## MnTiSb2 (space group P-3m1), on the lattice of MnHfSb2
r2SCAN results
single-crystal elastic constant C12: 30.41 GPa
single-crystal elastic constant C13: 33.86 GPa
single-crystal elastic constant C33: 85.90 GPa
single-crystal elastic constant C44: 51.67 GPa
largest local spin magnetic moment μ_spin: 4.194 μB
Poisson's ratio (Voigt–Reuss–Hill average): 0.211